DD-r2SCAN gives the O–O complex (Oᵢ–Oᵢ) in β-silicon nitride (lowest-energy configuration for each charge state) (remark: not checked against measurements) a (0/−) charge transition level above the VBM of 2.34 eV, a ∂(ε(0/-1) − E_VBM)/∂P of -6 meV/GPa and a pressure coefficient of the depth of the (0/-1) charge transition level below the conduction band edge of 20 meV/GPa.
r2SCAN with HSE06 band edges + a hydrogenic model with r2SCAN's band mass gives an Y-for-Cd substitution (Y_Cd) in zinc-blende cadmium sulphide (remark: this method missed its lab check) a (+/0) charge transition level above the VBM of 2.08 eV and a (+/0) charge transition level below the CBM of 0.03 eV.
HSE06 predicts that a Sr-for-Ta substitution (Sr_Ta) in B-tantala (space group C2/c) (remark: the host's gap is unsure) has a (3+/+) charge transition level above the VBM of 0.78 eV, a (3+/+) charge transition level below the CBM of 3.98 eV, a (+/−) charge transition level above the VBM of 1.44 eV, a (+/−) charge transition level below the CBM of 3.32 eV, a (−/3−) charge transition level above the VBM of 1.92 eV and a (−/3−) charge transition level below the CBM of 2.84 eV.
G0W0 from r2SCAN + r2SCAN relaxation energies gives a Li-for-Zr substitution (Li_Zr) in zirconium dioxide (ZrO₂) (space group Pca2₁) (remark: the host's gap may be too narrow; the carriers probably lie mostly on the host's atoms; not converged with the cell's size; not checked against measurements) a (−/3−) charge transition level above the VBM of 1.60 eV.
rev-vdW-DF2 gives Sb on In's site beside a vacancy of Se in free-standing monolayer InSe (remark: such values missed their lab check) a (0/−) charge transition level above the VBM of 1.29 eV, a (0/−) charge transition level below the CBM of 0.17 eV, a Fermi-level position of the 0/-1 charge-state transition, with the vacuum level as zero of -4.86 eV, a (−/2−) charge transition level above the VBM of 1.96 eV, a (−/2−) charge transition level below the CBM of -0.50 eV and a Fermi-level position of the -1/-2 charge-state transition, with the vacuum level as zero of -4.20 eV.
DD-RSH-CAM predicts that a P-for-Mg substitution (P_Mg) in magnesium oxide (MgO) (remark: the host's gap may be too wide) has a (3+/+) charge transition level above the VBM of 4.81 eV and a (3+/+) charge transition level below the CBM of 3.72 eV.
r²SCAN gives a missing N atom (v_N) in zinc-blende boron nitride (lowest-energy configuration for each charge state) (remark: not checked against measurements) a (+/0) charge transition level above the VBM of 3.97 eV, a ∂(ε(+1/0) − E_VBM)/∂P of -3 meV/GPa and a pressure coefficient of the depth of the (+1/0) charge transition level below the conduction band edge of 6 meV/GPa.
r2SCAN+rVV10 + spin-orbit coupling gives an interstitial atom of Si sitting inside the free-standing MoSi₂N₄ monolayer (remark: the same atoms are lower as another defect; such values missed their lab check) a (+/0) charge transition level above the VBM of 0.37 eV, a (+/0) charge transition level below the CBM of 1.53 eV, a Fermi-level position of the +1/0 charge-state transition, with the vacuum level as zero of -5.11 eV, a (0/−) charge transition level above the VBM of 2.11 eV, a (0/−) charge transition level below the CBM of -0.21 eV and a Fermi-level position of the 0/-1 charge-state transition, with the vacuum level as zero of -3.36 eV.
DD-RSH-CAM + a hydrogenic model with r2SCAN's band mass gives a P interstitial defect (Pᵢ) in indium nitride (InN) (remark: an unsure finite-size correction; a lower state may be missing; this method missed its lab check) a (4+/3+) charge transition level above the VBM of 0.60 eV, a (4+/3+) charge transition level below the CBM of 0.09 eV, a (3+/2+) charge transition level above the VBM of 0.63 eV, a (3+/2+) charge transition level below the CBM of 0.05 eV, a (2+/+) charge transition level above the VBM of 0.66 eV and a (2+/+) charge transition level below the CBM of 0.02 eV.
HSE06 predicts that Fe on Si's site in Si2N2O (space group Cmc21) (in its lowest form at each charge) (remark: not checked against measurements) has a (−/2−) charge transition level above the VBM of 4.64 eV, a ∂(ε(-1/-2) − E_VBM)/∂P of 25 meV/GPa and a pressure coefficient of the depth of the (-1/-2) charge transition level below the conduction band edge of 33 meV/GPa.
rev-vdW-DF2 predicts that mixed Mo/S divacancy in a suspended 2H-MoS₂ monolayer (remark: such values missed their lab check) has a (−/2−) charge transition level above the VBM of 1.97 eV, a (−/2−) charge transition level below the CBM of -0.25 eV and a Fermi-level position of the -1/-2 charge-state transition, with the vacuum level as zero of -4.19 eV.
dielectric-dependent range-separated hybrid r2SCAN predicts that Cl on Se's site beside Cl on Se's site in the same plane in free-standing monolayer 2H-WSe2 (remark: such values missed their lab check) has a (0/−) charge transition level above the VBM of 2.06 eV, a (0/−) charge transition level below the CBM of 0.52 eV and a Fermi-level position of the 0/-1 charge-state transition, with the vacuum level as zero of -3.71 eV.
HSE06 predicts that the vacancy–vacancy complex (v_Zn–v_Zn) in IGZO (InGaZnO₄) (space group P2/m) (ordered cations, ground-state configuration in each charge state) (remark: the pair may not be bound; not checked against measurements) has a (−/3−) charge transition level above the VBM of 2.05 eV.
HSE06 gives a Be-for-B substitution (Be_B) in cubic boron arsenide (space group F4̄3m) (remark: may be too deep; not checked against measurements) a (0/−) charge transition level above the VBM of 0.24 eV and a (0/−) charge transition level below the CBM of 1.59 eV.
r2SCAN+rVV10 predicts that Al_ad on free-standing ML GaS (remark: such values missed their lab check) has a (0/−) charge transition level above the VBM of 2.27 eV, a (0/−) charge transition level below the CBM of 0.53 eV and a Fermi-level position of the 0/-1 charge-state transition, with the vacuum level as zero of -4.22 eV.
r2SCAN with HSE06 band edges gives a C interstitial defect (Cᵢ) in ScAl₇N₈ (space group Cm) (ordered alloy) (remark: a lower state may be missing; an unsure finite-size correction; the host's gap may be too narrow) a (4+/3+) charge transition level above the VBM of 1.03 eV, a (4+/3+) charge transition level below the CBM of 4.32 eV, a (3+/2+) charge transition level above the VBM of 1.42 eV and a (3+/2+) charge transition level below the CBM of 3.92 eV.
dielectric-dependent range-separated hybrid r2SCAN gives Te-site C in free-standing 2H-MoTe₂ single layer (remark: the defect holds the carrier little better than the perfect sheet does; such values missed their lab check) a (−/2−) charge transition level above the VBM of 1.99 eV, a (−/2−) charge transition level below the CBM of -0.09 eV and a Fermi-level position of the -1/-2 charge-state transition, with the vacuum level as zero of -3.41 eV.
r²SCAN gives Al on Si's site next to Ga on Si's site in diamond cubic Si (space group Fd-3m) (in its lowest form at each charge) (remark: the pair may not be bound) a (−/2−) charge transition level above the VBM of 0.73 eV, a ∂(ε(-1/-2) − E_VBM)/∂P of -4 meV/GPa and a pressure coefficient of the depth of the (-1/-2) charge transition level below the conduction band edge of -14 meV/GPa.
DD-r2SCAN predicts that a N-for-O substitution (N_O) in hexagonal lanthana (space group P3̄m1) (lowest-energy configuration for each charge state) (remark: its two charges lie on unlike sites or axes; not checked against measurements) has a (0/−) charge transition level above the VBM of 2.90 eV, a ∂(ε(0/-1) − E_VBM)/∂P of -4 meV/GPa and a pressure coefficient of the depth of the (0/-1) charge transition level below the conduction band edge of 7 meV/GPa.
r²SCAN gives La interstitial in a-AlN (lowest-energy site per supercell, averaged over supercells) (remark: not checked against measurements; a learned potential made the glass) a (3+/+) charge transition level above the VBM of 1.13 eV.
HSE06 gives a Be-for-Ga substitution (Be_Ga) in gallium nitride (GaN) (lowest-energy configuration for each charge state) (remark: not checked against measurements) a (0/−) charge transition level above the VBM of 0.41 eV, a ∂(ε(0/-1) − E_VBM)/∂P of -23 meV/GPa and a pressure coefficient of the depth of the (0/-1) charge transition level below the conduction band edge of 61 meV/GPa. In the lab, GaN (P63mc) shows a defect level above the valence band of 127 meV (for Be, acceptor, Be-implanted and annealed, variable temperature Hall).
DD-RSH-CAM gives a P-for-Se substitution (P_Se) in cristobalite-like germanium diselenide (space group I4̄2d) (remark: this method missed its lab check) a (+/0) charge transition level above the VBM of 0.74 eV, a (+/0) charge transition level below the CBM of 2.13 eV, a (0/−) charge transition level above the VBM of 1.38 eV and a (0/−) charge transition level below the CBM of 1.49 eV.
DD-RSH-CAM gives a Bi-for-Ti substitution (Bi_Ti) in rutile titanium dioxide (remark: spin-orbit coupling matters here, and is left out; this method missed its lab check) a (+/−) charge transition level above the VBM of 2.36 eV and a (+/−) charge transition level below the CBM of 1.72 eV.
r2SCAN with HSE06 band edges predicts that Pb on Al's site in alpha-Al2O3 (space group R-3c) (remark: spin-orbit coupling matters here, and is left out; the host's gap may be too narrow; this method missed its lab check) has a (+/0) charge transition level above the VBM of 4.11 eV, a (+/0) charge transition level below the CBM of 4.00 eV, a (0/−) charge transition level above the VBM of 4.42 eV and a (0/−) charge transition level below the CBM of 3.69 eV.
DD-RSH-CAM predicts that an Al-for-C substitution (Al_C) in zinc-blende silicon carbide (remark: this method missed its lab check) has a (4+/3+) charge transition level above the VBM of 0.49 eV, a (4+/3+) charge transition level below the CBM of 1.95 eV, a (+/0) charge transition level above the VBM of 1.48 eV, a (+/0) charge transition level below the CBM of 0.96 eV, a (0/−) charge transition level above the VBM of 1.94 eV and a (0/−) charge transition level below the CBM of 0.51 eV. In experiments on SiC (3C, F-43m), the defect level above the valence band is 254 meV (for Al, acceptor, cubic site, photoluminescence) and the defect level above the valence band is 270 meV (for Al, acceptor, shallowest site).
r2SCAN+rVV10 predicts that W_Mo with an adjacent Se vacancy in freestanding single-layer 2H-MoSe₂ (remark: such values missed their lab check) has a (0/−) charge transition level above the VBM of 1.34 eV, a (0/−) charge transition level below the CBM of 0.23 eV and a Fermi-level position of the 0/-1 charge-state transition, with the vacuum level as zero of -4.24 eV.
HSE06 gives a Na-for-Hf substitution (Na_Hf) in monoclinic hafnia (total spin moment of 1 μB in the 0 charge state and 0 μB in the -1 charge state, with a metastable structure in the 0 charge state) a (0/−) charge transition level above the VBM of 1.04 eV and a (0/−) charge transition level below the CBM of 4.68 eV.
r2SCAN+rVV10 on r2SCAN geometries gives an extra In atom in amorphous SiO₂ with one OH group per six Si (lowest-energy site per supercell, averaged over supercells) (remark: not checked against measurements; the glass is a bond-switching model) a (3+/2+) charge transition level above the VBM of 0.27 eV, a (2+/+) charge transition level above the VBM of 0.37 eV and a (+/0) charge transition level above the VBM of 4.96 eV.
r2SCAN with HSE06 band edges predicts that a Bi-for-Si substitution (Bi_Si) in quartz (silica) (space group P3₂21) (remark: spin-orbit coupling matters here, and is left out; a charge may not be stable; an unsure finite-size correction; may be too deep; the host's gap may be too narrow; this method missed its lab check) has a (−/3−) charge transition level above the VBM of 7.66 eV and a (−/3−) charge transition level below the CBM of 0.13 eV.
HSE06 gives a Nb-for-Hf substitution (Nb_Hf) in hafnon (hafnium silicate) (remark: less sure for a partly filled d or f shell; the host's gap may be too narrow; this method missed its lab check) a (+/0) charge transition level above the VBM of 3.81 eV, a (+/0) charge transition level below the CBM of 3.41 eV, a (0/−) charge transition level above the VBM of 5.51 eV and a (0/−) charge transition level below the CBM of 1.71 eV.
HSE06 predicts that a Pt interstitial defect (Ptᵢ) in cubic yttria (space group Ia3̄) (remark: a lower state may be missing; spin-orbit coupling matters here, and is left out; less sure for a partly filled d or f shell; a charge may not be stable; the carriers may be the host's own; the host's gap may be too narrow; this method missed its lab check) has a (2−/3−) charge transition level above the VBM of 5.56 eV and a (2−/3−) charge transition level below the CBM of 0.09 eV.
DD-r2SCAN predicts that a K-for-Al substitution (K_Al) in aluminum nitride (AlN) (lowest-energy configuration for each charge state) (remark: the spin is unsure; not checked against measurements) has a (0/−) charge transition level above the VBM of 2.27 eV, a ∂(ε(0/-1) − E_VBM)/∂P of 3 meV/GPa and a pressure coefficient of the depth of the (0/-1) charge transition level below the conduction band edge of 41 meV/GPa.